Simulation summary

Ca<sub>2</sub>RuH<sub>6</sub> (calcium ruthenium hydride) (Fm-3m) | DFT (r2SCAN) | formation energy from the elements -0.71 eV per atom
SrMn<sub>3</sub>Sb<sub>2</sub>O<sub>9</sub> (P6<sub>3</sub>/mcm) | r2SCAN+U | formation energy from the elements -1.87 eV per atom
Fe-Cu-Al compound Fe<sub>4</sub>CuAl<sub>5</sub> (P4/m) | DFT (r2SCAN) | formation energy from the elements -0.22 eV per atom
CuZn<sub>9</sub>O<sub>10</sub> (copper zinc oxide) (P1) | DFT (r2SCAN) | formation energy from the elements -1.51 eV per atom
Sr<sub>6</sub>Y<sub>2</sub>Al<sub>4</sub>O<sub>15</sub> (strontium yttrium aluminum oxide) (C2) | DFT (r2SCAN) | formation energy from the elements -3.35 eV per atom
MnBe<sub>2</sub>Sb (manganese beryllium antimonide) (P4/nmm) | r2SCAN+rVV10 | formation energy from the elements -0.03 eV per atom
Mg3MnScN4 (P2/c) | DFT (r2SCAN) | formation energy from the elements -1.07 eV per atom
HoRuB<sub>2</sub> (holmium ruthenium boride) (Pnma) | DFT (r2SCAN) | formation energy from the elements -0.69 eV per atom
Mn-Fe-Al compound MnFe<sub>3</sub>Al<sub>8</sub> (P4<sub>2</sub>/mnm) | DFT (PBEsol) | formation energy from the elements -0.32 eV per atom
CsV<sub>3</sub>Se<sub>2</sub>S (P2<sub>1</sub>/m) | r2SCAN+D4 | formation energy from the elements -1.07 eV per atom
PrCo3Cu2 (P6/mmm) | DFT (r2SCAN) | formation energy from the elements -0.04 eV per atom
Ca3ZrO5 (Cmc21) | DFT (r2SCAN) | formation energy from the elements -3.40 eV per atom
SrLa<sub>2</sub>ZnO<sub>5</sub> (strontium lanthanum zinc oxide) (P4/mmm) | DFT (r2SCAN) | formation energy from the elements -2.78 eV per atom
Mg-Hf-Zn compound MgHfZn<sub>2</sub> (R3m) | DFT (r2SCAN) | formation energy from the elements -0.16 eV per atom
Te2S (P31) | r2SCAN+rVV10 | formation energy from the elements 0.06 eV per atom
LaMoO<sub>3</sub> (lanthanum molybdenum oxide) (R-3c) | r2SCAN+U | formation energy from the elements -2.93 eV per atom